Calculated properties

Nb3V2N5 (niobium vanadium nitride) (No. 139), -1.5% isotropic strain within the (001) plane
functional: PET-OMat-S (machine-learned potential)
energy relative to the unstrained cell: 9.824 meV/atom
mean in-plane stress, positive in tension: -10.59 GPa

1T-HfSe2 (No. 164), -0.8% isotropic strain within the (0001) plane
functional: PET-OMAD-S+D3(BJ) (machine-learned potential)
energy relative to the unstrained cell: 1.118 meV/atom
mean in-plane stress, positive in tension: -1.009 GPa

Ba3SrO4 (barium strontium oxide) (No. 221), +4.5% [001] uniaxial strain
functional: rigid-ion Morse (force field)
energy relative to the unstrained cell: 14.33 meV/atom
uniaxial stress, positive in tension: 4.687 GPa

InAl2GaPAs3 (Pm), +1.5% biaxial strain in the (001) plane, other dimensions held
functional: PET-OMAD-S+D3(BJ) (machine-learned potential)
energy relative to the unstrained cell: 5.221 meV/atom
mean in-plane stress, positive in tension: 2.373 GPa

La2O2Se (No. 164), -3% isotropic strain within the (0001) plane
functional: PBEsol
energy relative to the unstrained cell: 22.80 meV/atom
mean in-plane stress, positive in tension: -6.263 GPa

MgCdZnO3 (magnesium cadmium zinc oxide) (No. 156), +4.5% [0001] uniaxial strain
functional: PBE
energy relative to the unstrained cell: 14.12 meV/atom
uniaxial stress, positive in tension: 7.638 GPa

In2GaAlO6 (indium gallium aluminum oxide) (No. 146), -0.75% isotropic strain within the (11-20) plane
functional: PBEsol
energy relative to the unstrained cell: 1.301 meV/atom
mean in-plane stress, positive in tension: -2.322 GPa

Sr2ZrSnO6 (strontium zirconium tin oxide) (No. 87), +1.5% isotropic strain within the (100) plane
functional: PBEsol
energy relative to the unstrained cell: 5.455 meV/atom
mean in-plane stress, positive in tension: 4.383 GPa

BaCaHfTiO6 (No. 82), -1.5% isotropic strain within the (001) plane
functional: PW91
remark: doubtful: it includes the strain energy of another functional's geometry
energy relative to the unstrained cell: 21.46 meV/atom

TaGeSi (No. 107), +2% [110] uniaxial strain
functional: PET-OMat-S (machine-learned potential)
energy relative to the unstrained cell: 6.133 meV/atom
uniaxial stress, positive in tension: 6.104 GPa

alpha-quartz SiO2, +2% strain along the [0001] axis, no transverse cell relaxation
functional: WC
energy relative to the unstrained cell: 1.224 meV/atom
uniaxial stress, positive in tension: 1.787 GPa

CsSnBr2I (No. 38), +2% strain along the [001] axis, no transverse cell relaxation
functional: PBE+D3(BJ)
energy relative to the unstrained cell: 1.814 meV/atom
uniaxial stress, positive in tension: 0.661 GPa

Pb2HfSnO6 (lead hafnium tin oxide) (No. 83), -2.25% isotropic strain within the (001) plane
functional: SevenNet-0 (machine-learned potential)
energy relative to the unstrained cell: 11.62 meV/atom
mean in-plane stress, positive in tension: -5.941 GPa

TiMoS3Se (No. 156), -0.5% [11-20] uniaxial strain
functional: GFN1-xTB (tight binding)
remark: doubtful: it relaxed to a cell whose proportions differ from the given one's by over 8%
energy relative to the unstrained cell: 0.130 meV/atom
uniaxial stress, positive in tension: -0.538 GPa

MgZnO2 (P4/mmm), -1.5% biaxial strain in the (001) plane
functional: vdW-DF-cx
energy relative to the unstrained cell: 4.011 meV/atom
mean in-plane stress, positive in tension: -4.995 GPa

3R-MoS2 (No. 160), +1.2% [11-20] uniaxial strain
functional: PET-OMat-S+D3(BJ) (machine-learned potential)
energy relative to the unstrained cell: 1.350 meV/atom
uniaxial stress, positive in tension: 2.139 GPa

Co3Ni2Si10 (cobalt nickel silicide) (No. 71), -1% isotropic strain within the (100) plane
functional: SevenNet-l3i5 (machine-learned potential)
energy relative to the unstrained cell: 1.608 meV/atom
mean in-plane stress, positive in tension: -2.050 GPa

WO3 (tungsten oxide) (No. 129), -1% isotropic strain within the (100) plane
functional: PBEsol
energy relative to the unstrained cell: 2.597 meV/atom
mean in-plane stress, positive in tension: -2.773 GPa

Ba2TiSnO6 (P4/mmm), -0.75% biaxial strain in the (001) plane
functional: PET-OMat-S (machine-learned potential)
energy relative to the unstrained cell: 1.430 meV/atom
mean in-plane stress, positive in tension: -2.234 GPa

BaPbHf2O6 (P4/mmm), -0.8% biaxial strain in the (001) plane
functional: PBEsol
energy relative to the unstrained cell: 2.473 meV/atom
mean in-plane stress, positive in tension: -3.315 GPa

intermetallic MnFeNi6 (No. 123), -3% biaxial strain in (001), no Poisson relaxation
functional: MEAM (force field)
energy relative to the unstrained cell: 27.72 meV/atom
mean in-plane stress, positive in tension: -14.18 GPa

BaZrSb6 (barium zirconium antimonide) (No. 12), +2.4% isotropic strain within the (001) plane
functional: PET-MAD-S 1.6 (machine-learned potential)
energy relative to the unstrained cell: 6.025 meV/atom
mean in-plane stress, positive in tension: 1.246 GPa

PbSn4S5 (lead tin sulfide) (No. 139), +1% [110] uniaxial strain
functional: PBEsol
energy relative to the unstrained cell: 1.036 meV/atom
uniaxial stress, positive in tension: 1.414 GPa

PbZnSe2 (lead zinc selenide) (No. 166), -2.4% isotropic strain within the (0001) plane
functional: SevenNet-l3i5 (machine-learned potential)
energy relative to the unstrained cell: 7.677 meV/atom
mean in-plane stress, positive in tension: -2.167 GPa